| Crystal | Space group | Method | Bulk modulus [GPa] |
|---|---|---|---|
| GaPtBa | P2₁3 | PET-OMat-S (machine-learned potential) | 51 |
| Mo₂TiZr₃N₆ | C2/m | MACE-MPA-0 (machine-learned potential) | 268 |
| Ta₃Si₅Ge | C2 | PBEsol | 192 |
| Pt₉Mn₂Hf | P4/mmm | PET-OMat-S (machine-learned potential) | 193 |
| Ti₃ZrC₂Se₂ | P3m1 | PET-OMAD-S+D3(BJ) (machine-learned potential) | 174 |
| Ca3Mg6Sb2PAs3 | P31m | PET-OMAD-S+D3(BJ) (machine-learned potential) | 53 |
| AlMnSi | I4mm | PET-OMat-S (machine-learned potential) | 179 |
| MoTa₇Nb | Imm2 | PBEsol | 211 |
| SnGaPb₇ | P312 | PET-MAD-S 1.6 (machine-learned potential) | 44 |
| HfZrV2S8 | C2/m | rVV10 | 42 |
| Hf₃Sc₂YN₆ | C2/m | PBEsol | 236 |
| Bi₃TaLi₁₂O₁₆ | R3m | MACE-MPA-0 (machine-learned potential) | 84 |
| Hf6ZrTiN2 | Fm-3m | PBEsol | 157 |
| Co8Pt3 | C2/m | MEAM (force field) | 209 |
| Sc6IrCo5 | Cmmm | PBEsol | 136 |
| Pt₃Yb | Pm3̄m | r2SCAN | 182 |
| Cu₈Co | I4/mmm | MEAM (force field) | 148 |
| WNbTaHfC₄ | Cm | PBEsol | 326 |
| Ni₉Si₂Sb | P4/mmm | HISS | 231 |
| ZnRu₅NiHf | Amm2 | PBEsol | 242 |
| CoCr₈ | I4/mmm | MEAM (force field) | 188 |
| Ni₃Co₈Fe | P3̄1m | PET-OMat-S (machine-learned potential) | 157 |
| InOsO₄ | P2₁/c | MACE-MPA-0 (machine-learned potential) | 170 |
| ScNi2Sb | P63/mmc | PET-OMat-S (machine-learned potential) | 126 |